{"formula": "F-doped silicon oxide (SiOF) with 7 at.% F (amorphous Si36F8O68 model)", "case": "reaction Si-O + HBr → Si-Br + H-O of one molecule with one Si-O bond, cleavage of one 1.62 Å bond selected for a low-lying TS, attacked Si coordinated to 1 F and 3 O, departing O to 2 Si, bond angle 133° at that O", "xc": "transition-state theory on r²SCAN+rVV10", "remark": "not checked against measurements; the glass is a bond-switching model; may be several orders of magnitude too high; rough, as the saddle's unstable mode wasn't resolved; no tunnelling or back reaction", "base-10 logarithm of the unimolecular rate constant in s⁻¹ for reaction of the pre-reactive complex at 25 °C": -12.5, "log10 of the reaction rate per bond in s⁻¹ at 25 °C, in equilibrium with the gas at 1 bar": -13.0}
{"formula": "inward C diffusion step at the RuAl(110) surface terminated by Al and Ru", "case": "1.3 C atoms per nm², from the lowest-energy adsorption site to the lowest-energy subsurface site at depth ≤ 2.15 Å", "xc": "rev-vdW-DF2 + harmonic transition-state theory", "remark": "not checked against measurements", "base-10 logarithm of the rate constant in s⁻¹ at 200 °C": 0.3, "base-10 logarithm of the rate constant in s⁻¹ at 300 °C": 2.4, "base-10 logarithm of the rate constant in s⁻¹ at 400 °C": 3.9}
{"formula": "Zn2SiO4 with an amorphous structure", "case": "reaction Zn-O + H2 → Zn-H + H-O of one molecule with one Zn-O bond, for a single typical 1.94 Å bond, target Zn 4-fold coordinated by O, leaving O attached to 1 Si and 2 Zn at 101° and 134° to the bond", "xc": "transition-state theory on r²SCAN+rVV10", "remark": "not checked against measurements; a learned potential made the glass; other bonds change too; may be several orders of magnitude too high; the search is unsure in glasses with a metal; reducing the cations instead may be far more favourable; no tunnelling or back reaction", "base-10 logarithm of the unimolecular rate constant in s⁻¹ for reaction of the pre-reactive complex at 25 °C": -9.5, "log10 of the reaction rate per bond in s⁻¹ at 25 °C, in equilibrium with the gas at 1 bar": -23.8}
{"formula": "outward diffusion of O at the TiN(100) surface", "case": "oxygen at 1.4 atoms/nm², resurfacing from the most favorable site at most 2.15 Å deep to the most favorable surface site", "xc": "BEEF-vdW + harmonic transition-state theory on rescaled rev-vdW-DF2 geometries and vibrations", "remark": "not checked against measurements; a host atom moved far off its site", "base-10 logarithm of the rate constant in s⁻¹ at 200 °C": 12.6, "base-10 logarithm of the rate constant in s⁻¹ at 300 °C": 12.6, "base-10 logarithm of the rate constant in s⁻¹ at 400 °C": 12.6}
{"formula": "a-Si:H (10% H, H12Si108 cell)", "case": "reaction Si-H + H2S → Si-SH + H2 of one molecule with one Si-H bond, selected Si–H bond, r = 1.5 Å, low TS energy, Si (attacked) bound to 1 H and 3 Si, H (leaving) bound to 1 Si", "xc": "transition-state theory on r²SCAN+rVV10", "remark": "not checked against measurements; a learned potential made the glass; other bonds change too; may be several orders of magnitude too high; the highest of 3 saddles; includes the molecule's move from another atom, where it may react more easily; a higher saddle may lie on the way; the gap nearly closes, so one determinant may be unreliable; no tunnelling or back reaction", "base-10 logarithm of the unimolecular rate constant in s⁻¹ for reaction of the pre-reactive complex at 25 °C": -4.1}
{"formula": "inward diffusion of P at the Si-terminated Mo3Si(110) surface", "case": "1.5 P atoms/nm², from its most stable site on the surface to that up to 2.15 Å deep", "xc": "BEEF-vdW + harmonic transition-state theory on rescaled rev-vdW-DF2 geometries and vibrations", "remark": "not checked against measurements; the saddle leads to a state with a displaced host atom", "base-10 logarithm of the rate constant in s⁻¹ at 200 °C": -20.1, "base-10 logarithm of the rate constant in s⁻¹ at 300 °C": -14.4, "base-10 logarithm of the rate constant in s⁻¹ at 400 °C": -10.5}
{"formula": "inward C diffusion step at the NiSi(010) surface terminated by Ni and Si", "case": "lattice setting b < a < c, 1.7 × 10¹⁴ C atoms/cm², initial state the most stable site at depth ≤ 2.15 Å, final state the most stable site at depth 2.15–4.3 Å", "xc": "rev-vdW-DF2 + harmonic transition-state theory", "remark": "not checked against measurements; a host atom moved far off its site; the saddle leads to a state with a displaced host atom", "base-10 logarithm of the rate constant in s⁻¹ at 200 °C": -4.8, "base-10 logarithm of the rate constant in s⁻¹ at 300 °C": -1.7, "base-10 logarithm of the rate constant in s⁻¹ at 400 °C": 0.4}
{"formula": "inward diffusion of Si at the stepped Mo(321) surface", "case": "1.8 Si atoms/nm², from its most stable site on the surface to that 2.15 to 4.3 Å deep", "xc": "rev-vdW-DF2 + harmonic transition-state theory", "remark": "not checked against measurements; a whole plane shifted sideways, so it may depend on the slab's size; a lower route may have been missed; the saddle leads to a state with a displaced host atom", "base-10 logarithm of the rate constant in s⁻¹ at 200 °C": -60.8, "base-10 logarithm of the rate constant in s⁻¹ at 300 °C": -48.1, "base-10 logarithm of the rate constant in s⁻¹ at 400 °C": -39.1}